DFT results

PBEsol on HSE06 geometries predicts that an Al_{Si}-V_{Si} pair in diamond cubic Si (No. 227) (charge 0, spin 1/2, about C2h symmetry, nucleus: Si with 4 Si at 2.36 to 2.39 Å, 4.0 Å from the atom with the most spin, mean of 2 alike) (remark: sensitive to the k-mesh; the isotropic part lacks core polarization) has an isotropic ²⁹Si hyperfine coupling a of -5.97 MHz and an axial ²⁹Si hyperfine coupling b (A∥ = a + 2b) of -1.57 MHz.